Calculated properties

Sm2CN2O2 (space group P-3m1), (11-20) slab, 9.5 Å thin film
functional: MACE-MPA-0 (machine-learned potential)
surface formation energy: 0.97 J m⁻²

ZrMn2B2 (space group I4/mmm), (100) slab, 6.7 Å thin film
functional: r2SCAN
surface formation energy: 2.45 J m⁻²

TaNb2CrN2 (space group P4/nmm), (100) surface, 9.2 Å film
functional: HSE06
remark: doubtful: it includes the strain energy of another functional's geometry
surface formation energy: 2.89 J m⁻²

Ni8Ga2Sb (space group C2/m), (001) slab, 10.9 Å thin film
functional: PBEsol
surface formation energy: 2.19 J m⁻²

ScNiSn (space group Pnma), (100) slab, 9.9 Å thin film
functional: HSE06
remark: doubtful: it includes the strain energy of another functional's geometry
surface formation energy: 1.68 J m⁻²

Rh3NiGa2 (space group P4/mmm), (110) slab, 8.4 Å thin film
functional: PBEsol
surface formation energy: 1.81 J m⁻²

Cd2HgTe3 (space group Imm2), (010) slab, 13.8 Å thin film
functional: PBEsol
surface formation energy: 0.27 J m⁻²

Sr2PdAg (space group Fm-3m), (110) slab, 5.3 Å thin film
functional: HISS
remark: doubtful: it includes the strain energy of another functional's geometry
surface formation energy: 0.43 J m⁻²